Task: estimate the r²SCAN+rVV10//rev-vdW-DF2 result for the reaction Ru(Me-amd)2(CO)2* → Ru(Me-amd)(CO)2* + Me-amd* on Ru(0001) precovered with 5.0 H per nm² (1.59 nm² cell, Me-amd: N,N'-dimethylacetamidinate) (remark: the same calculation in rev-vdW-DF2 missed its lab check on clean surfaces' barriers; the search may have missed a lower arrangement of the layer; the clean surface was searched harder than the layer).
Answer: energy of the transition state less that on the clean surface, both relative to the gas 0.23 eV

Task: estimate the r²SCAN ΔSCF on r²SCAN+rVV10 geometries result for an F atom (bonded to Ti of the surface) of reacted CF (split into C (on N and Ti) and F (on Ti)) on bare TiN(100) (coverage 0.86 per nm²) (remark: its lab check passed, but had no case like this; other products may be lower).
Answer: core-level F 1s binding energy (from the Fermi level, calibrated to one measured line) 683.98 eV

Task: estimate the r²SCAN+rVV10 result for the band of the rock of CH3 bonded to Si (mixed with the antisymmetric Si-C stretch of CH3 bonded to Si; the 2nd highest in wavenumber of 3 such; 2 modes per cell) at the reacting site before the step O-SiMe3* + Sn(NMe2)4 → O-Sn(NMe2)3* + SiMe3(NMe2) (earlier: SiMe3(NMe2) binds at O-H and loses NMe2 as HNMe2) on Q³ α-cristobalite SiO2(101) surface (4.9 SiOH nm⁻²) (1.6 nm² cell) (remark: such values missed their lab check in r2SCAN+rVV10).
Answer: harmonic wavenumber of the band's lowest mode 758 cm-1 and harmonic wavenumber of the band's highest mode 768 cm-1

Q: What does HSE06 ΔSCF on r²SCAN+rVV10 geometries give for a B atom (bonded to 3 Cl, and to O of the surface) of intact adsorbed BCl3 on aminated monoclinic HfO2(001) (bridging NH2: 3.8 nm⁻², bridging OH: 3.8 nm⁻²) (coverage 0.95 per nm²) (remark: not checked against measurements; the surface is metastable, as it has a lower form)?
A: The core-level B 1s binding-energy shift (relative to B bonded to 3 Cl in gaseous BCl3) is -2.74 eV.

Q: What does optB88-vdW on rev-vdW-DF2 geometries give for an ordered monolayer of the phosphonic acid C18H39O3P (R-PO(OH)2 → RPO3H* + ½ H2, R = octadecyl) on bare Ni(111) surface (4.81 molecules per nm², 1 per cell) (remark: this kind of calculation missed its lab check; such changes were mostly too negative; noisy by about 0.05 eV)?
A: The change in work function on coating is -1.35 eV.

Task: estimate the ωB97M-V//ωB97X-D3(BJ) result for the gas-phase ligand-exchange reaction RhCl3 + SiH2Cl2 → RhHCl2 + SiHCl3 (remark: not checked against measurements; DFT didn't confirm the whole path; a ground state's spin is unsure; part of the path wasn't followed, so the barrier may be higher).
Answer: transition-state enthalpy at 298 K (relative to the separated reactants, triplet path) -35.2 kJ/mol

Task: estimate the r²SCAN on HSE06 geometries result for S(O)–S(O) in ZnO (zinc monoxide) (charge +1, spin 1/2, about Cs symmetry, nucleus: Zn with 3 O at 1.94 to 1.95 Å and 1 S at 2.29 Å, 2.29 Å from the atom with the most spin, mean of 2 alike) (remark: this charge is never the stable one; the isotropic part lacks core polarization).
Answer: isotropic ⁶⁷Zn hyperfine coupling a -6.66 MHz and axial ⁶⁷Zn hyperfine coupling b (A∥ = a + 2b) -0.81 MHz

Q: What does r2SCAN give for interstitial H in the Si2N2O/Si(001) interface region (1.3 Å into the Si from interface 2, bonded to 2 Si at charge +1, bonded to 1 Si at charge -1) (remark: one site in one model; the same calculation in HSE06 missed its lab check)?
A: The transition level above valence band of Si (+1/0) is 0.59 eV and the transition level above valence band of Si (0/-1) is 0.70 eV.

Task: estimate the r²SCAN+rVV10 result for the reaction O-H* + (O)2TiCl2* → (O)3TiCl* + HCl (later ligand exchange; following O-H* + TiCl4 → O-TiCl3* + HCl and then O-H* + O-TiCl3* → (O)2TiCl2* + HCl; the grafted Ti is bonded to two O and one OH of the surface) on OH-terminated α-Al2O3(0001) with a bridging-OH coverage of 15.3 per nm² (1.37 nm² cell) (remark: not checked against measurements).
Answer: reaction energy (to the separated products) 1.11 eV

Task: estimate the r2SCAN result for an isolated 1.47 nm thick (0001) slab of Ta2N (tantalum heminitride) (space group #164) (9 atomic layers, both faces Ta-terminated and cut 1.26 Å above the next N layer, 300 K, current along [1-100]) (remark: not checked against measurements).
Answer: ballistic conductance per width (Fermi level shifted by -0.2 eV) 8.31 G₀/nm, ballistic conductance per width (Fermi level shifted by -0.1 eV) 8.23 G₀/nm, ballistic conductance per width (Fermi level shifted by +0.1 eV) 9.65 G₀/nm and ballistic conductance per width (Fermi level shifted by +0.2 eV) 12.0 G₀/nm

Q: What does B3LYP-D4/C-PCM give for TS3 of F⁻ attack on the Zr-O bond of the Zr(OH)F2-OZr(OH)3 cluster model of ZrO2 in aqueous solution (3 further explicit waters, etchant at 1 mol/L, a path on which the metal first binds the new group; at this point: Zr-O breaks)?
A: The Zr-O distance (bond to the leaving group) is 3.290 Å and the magnitude of the imaginary frequency is 66 cm-1.

Q: What does r²SCAN on HSE06 geometries give for C(B)–O(N) in BN (boron nitride) (space group #216) (charge -1, spin 1/2, about Cs symmetry, nucleus: B with 1 O at 1.52 Å, 2 N at 1.57 Å and 1 C at 1.58 Å, 1.58 Å from the atom with the most spin)?
A: The quadrupole coupling eQVzz/h of ¹¹B is -1.68 MHz and the net spin on the atom (in its Voronoi cell) is -0.008 electrons.

Task: estimate the HSE06 result for a vacant Si site near the boundary between SiO2 and a Si(111) substrate (1.9 Å into the Si from interface 1, at a site bonded to 4 Si) (remark: one site in one model; this method missed its lab check).
Answer: isotropic Si-29 hyperfine coupling of the atom with the most spin (charge state -1) -346.3 MHz

Q: What does HSE06 on r²SCAN+rVV10 geometries give for a bilayer of H-MoSeTe (Se-Mo-Te from the bottom) in AbA CaC stacking (sites lettered from the bottom, anions in capitals) (remark: not checked against measurements)?
A: The calculated band gap is 0.98 eV.

Q: What does HSE06 give for vacant Ga site near the interface of pseudomorphic Al0.25Ga0.75N on GaN(0001) (6.1 Å into the Al0.25Ga0.75N from interface 2, the N face, (000-1), of GaN against Al0.25Ga0.75N, at a site bonded to 4 N) (remark: one site in one model; one charge is only metastable; the defect moves or rebonds away from this site; includes a wider rearrangement of the stack; not converged with the cell's size; this method missed its lab check)?
A: The transition level above valence band of GaN (+4/+3) is -0.02 eV, the transition level below conduction band of GaN (+4/+3) is 3.24 eV, the transition level above valence band of Al0.25Ga0.75N (+4/+3) is 0.24 eV and the transition level below conduction band of Al0.25Ga0.75N (+4/+3) is 3.47 eV.

Task: estimate the r2SCAN result for non-centrosymmetric orthorhombic Pca21 HfO2 with S on 3.12% of the anion positions (stress-free, Hf32O62S2 cell, uniform polarization reversal with the polar and spacer layers swapping roles) (remark: not checked against measurements).
Answer: switching barrier 66.8 meV per formula unit, energy of the reversed state relative to the start, with the dopants left in place 34.7 meV per formula unit and spontaneous polarization (half the charge switched along c) 52.3 μC/cm²